Computed values

crystal	symmetry	observed	method	result
Cs2 Lu2 O10 Sn3	C2/m, monoclinic	-	r2SCAN	D$_{calc}$ 5.69 g/cm3; cohesion energy 5.22 eV per atom
H5 Lu2	R$\bar{3}$m, rhombohedral	-	r2SCAN+rVV10	D$_{calc}$ 9.64 g/cm3; ΔE vs. competing phases 35 meV per atom; cohesion energy 3.69 eV per atom; D(E$_{F}$) 0.10 per eV per atom
RbTl3Br3Cl	Pm-3m	-	r2SCAN	D$_{calc}$ 5.42 g/cm3; ΔE vs. competing phases 21 meV per atom; cohesion energy 2.80 eV per atom
Hg1 Ti2 Zr1	P4$_{2}$/mmc, tetragonal	-	PBEsol	D$_{calc}$ 8.79 g/cm3; D(E$_{F}$) 0.89 per eV per atom
Zn2Ti3O8	C2/m	ZnTi1.5O4 (alloy, spinel, Fd-3m): density = 4.52 g/cm³ (X-ray density)	r2SCAN	D$_{calc}$ 4.63 g/cm3; ΔE vs. competing phases 47 meV per atom; cohesion energy 5.83 eV per atom
Br5 K3 N1 Na3 O2	P$\bar{1}$, triclinic	-	r2SCAN	D$_{calc}$ 2.83 g/cm3; ΔE vs. competing phases 33 meV per atom; cohesion energy 3.24 eV per atom
Mg1 Rb1 Sb1	P6$_{3}$/mmc, hexagonal	-	r2SCAN+rVV10	D$_{calc}$ 3.48 g/cm3; cohesion energy 2.42 eV per atom
LuCrC2	Pnma	-	r2SCAN	D$_{calc}$ 9.34 g/cm3; ΔE vs. competing phases 85 meV per atom; cohesion energy 6.01 eV per atom; D(E$_{F}$) 0.35 per eV per atom